Computed values

Compound	Symmetry	System	Functional	Strain energy per atom [meV per atom]	Half-trace of the in-plane stress tensor (compression negative) [GPa]
yttrium monoaluminate (YAlO₃)	No. 167	-2% (0001) biaxial strain	DFT (LDA)	13.21	-11.18